Simulation summary

rhombohedral CaHf5TiTaCo7Sb7As (No. 160)
functional: PBEsol
bulk modulus: 128 GPa

tetragonal Si3C2S2 (No. 115)
functional: r²SCAN+D4
bulk modulus: 63 GPa

TeSeO4 (P21)
functional: r²SCAN+rVV10
bulk modulus: 38 GPa

triclinic KFePtO4 (No. 2)
functional: r²SCAN+U
bulk modulus: 75 GPa

monoclinic Ag4Cd4Ga3AlTe6Se6 (No. 3)
functional: r2SCAN
bulk modulus: 48 GPa

BaZn2P2 (P-3m1)
functional: r2SCAN
bulk modulus: 65 GPa

rhombohedral ScZr4C4O (No. 160)
functional: r2SCAN
bulk modulus: 206 GPa

tetragonal LaIr2CdBi2 (No. 115)
functional: r²SCAN+rVV10
bulk modulus: 102 GPa

hexagonal MoB2S4 (No. 187)
functional: r²SCAN+rVV10
bulk modulus: 60 GPa

LiAl2NbN4 (Pmn21)
functional: r2SCAN
bulk modulus: 140 GPa

monoclinic MnFeCoAl2B2 (No. 10)
functional: r2SCAN
bulk modulus: 176 GPa

rhombohedral TlSbSiO5 (No. 148)
functional: r²SCAN+rVV10
bulk modulus: 47 GPa